{"formula": "amorphous InGaZnO4 (cooled at 270 K/ps)", "case": "O atom (bonded to 3 Ga; 3.01 Å from the defect) at an O vacancy (charge 0; the missing O was bonded to 1 In, 2 Ga and 1 Zn; nearest metals In at 1.2 Å, Ga at 1.7 Å, Ga at 2.3 Å, Zn at 2.6 Å and In at 3.6 Å)", "xc": "r²SCAN", "remark": "not checked against measurements; a learned potential made the glass; with the core hole its sign may differ", "ΔEB(O 1s, initial state) with respect to the pristine-film O average [eV]": 0.13, "initial-state O 1s core-level binding energy shift relative to the same atom in the defect-free structure [eV]": -0.07}